Computed values

With HSE06+rVV10 on r2SCAN+rVV10 geometries, we obtain for one indium atom on an unsupported 1T-ZrS₂ monolayer with two sulfur vacancies, one on each side, at the closest possible distance (as-landed position, N_sheet = 46 with PBC) (remark: the spin state depends on the k-mesh) a HOMO energy referenced to vacuum at the atom-bearing face of -5.06 eV and an absolute LUMO level on the vacuum scale, atom side of -4.75 eV.
Calculations on substitutional Cd in diamond cubic Si with r2SCAN with HSE06 band edges (remark: a charge may not be stable) yield a (1−/2−) defect level above the top of the valence band of 1.07 eV and a (1−/2−) defect level below the bottom of the conduction band of 0.07 eV. Experimentally, Si (Fd-3m) has a defect level above the valence band of 510 meV (single crystal, for Cd, double acceptor, 0/- level, substitutional, Poole-Frenkel corrected, assuming capture cross section varies as T^-2, DLTS) and a defect level below the conduction band of 0.45 eV (for Cd, double acceptor, doubly charged level).
With PBEsol, we obtain for the [1-11] step on the (110) surface of Ta [No. 229] (unreconstructed, monatomic step, from vicinal (3 2 -1), terrace width 6.7 Å) a relaxation-induced lowering of the step energy E_step per repeat unit along the edge of 130 meV, a number of extra broken bonds per step period relative to the terraces (3.41 Å cutoff) of 2, a unit cell length along the step edge of 2.84 Å and a height difference between adjacent terraces of 2.32 Å.
With r²SCAN, we obtain for a Zn atom (bonded to 4 O at 1.92 to 2.23 Å) in In-Zn-O in the amorphous phase (In:Zn at. ratio 1:5) (quenched structure 2, no defects) (remark: such values missed their lab check; a learned potential made the glass) an electric quadrupole interaction constant C_Q(⁶⁷Zn) of 22.5 MHz and an asymmetry parameter of the nuclear quadrupole interaction of 0.86.
Calculations on anion dissociation (ReF₄⁻ → ReF₃⁻ + F, gas phase) with ωB97M-V//ωB97X-D3(BJ) (remark: not checked against measurements; a ground state's spin is unsure) yield a D(0 K) of 5.81 eV.
Calculations on an In atom (bonded to 6 O; to 5 O without the defect; 3.60 Å from the defect) at an O vacancy (charge 0; the missing O was bonded to 3 In and 1 Ga; nearest metals In at 2.0 Å, In at 2.1 Å, In at 2.3 Å, Ga at 2.6 Å and In at 3.5 Å) in amorphous In-Ga-Zn oxide (In:Ga:Zn = 5:1:3) with r²SCAN (remark: such values missed their lab check, which had only other elements; a learned potential made the glass; it may ionize in a larger cell) yield an indium-115 quadrupolar coupling C_Q of -317 MHz and an asymmetry parameter of the nuclear quadrupole interaction of 0.27.
With r2SCAN+rVV10, we obtain for the reaction O-H* + Mo(NtBu)2(NMe2)2 → O-Mo(NtBu)2(NMe2)* + HNMe2 (Mo(NtBu)2(NMe2)2 = bis(tert-butylimido)bis(dimethylamido)molybdenum) on hydroxylated monoclinic ZrO2(-111), with 4.5 bridging OH per nm² (1.33 nm² cell) (remark: this method missed its lab check on barriers; a lower path may exist; includes a rearrangement of the surface) an activation barrier relative to the adsorbed state of 0.65 eV.
Calculations on the gas-phase reaction Pt(CH3)2(CO)2 → Pt(CO)2 + C2H6 with transition-state theory on PBE0-D3(BJ) with Lindemann falloff (remark: the same calculation in ωB97M-V missed its lab check on main-group rates) yield a log10 of the rate constant in s⁻¹ at 300 °C in 100 Pa of N₂ of -4.5.